[ωB97X-D3(BJ)] gaseous Cu(acac)(NMe3)⁺, doublet, cation of: (acetylacetonato)(trimethylamine)copper: zero-point vibrational energy = 6.491 eV
[ωB97X-D3(BJ)] gaseous Mg(NEtMe)2, name: bis(ethylmethylamido)magnesium: zero-point vibrational energy = 5.981 eV
[ωB97X-D3(BJ)] gaseous ScPhCl2⁻, doublet, rearranged, anion of: dichloro(phenyl)scandium: zero-point vibrational energy = 2.490 eV
[ωB97X-D3(BJ)] gaseous TaCl4(hfac), name: tetrachloro(hexafluoroacetylacetonato)tantalum: zero-point vibrational energy = 2.004 eV
[ωB97X-D3(BJ)] gaseous CoCp(PMe3)⁺, quartet, cation of: (cyclopentadienyl)(trimethylphosphine)cobalt: zero-point vibrational energy = 5.458 eV
[ωB97X-D3(BJ)] gaseous TeMe(NHtBu)⁻, doublet, anion of: (tert-butylamido)(methyl)tellurium: zero-point vibrational energy = 4.692 eV